With r²SCAN+rVV10, we obtain for trigonal SiBiTe3 in #162 a conduction-band effective mass of 0.25 m_e.
With PET-OMAD-S (machine-learned potential), we obtain for tetragonal Sr-Pd-Ag compound Sr2PdAg in #123 (remark: without LO-TO splitting) a highest optical phonon frequency at Γ of 151 1/cm.
Calculations on S substituting for Te (3-fold site) in Sb4Te3 in R-3m (1 in 12) with MS-PBEl yield a substitution energy of 0.22 eV.
Calculations on the (010) monoclinic Au-Ag compound AuAg3 surface in #12 (slab thickness = 5.7 Å) with HSE06 yield a density of states within about 0.2 eV of the Fermi energy of 0.287 states/eV per atom.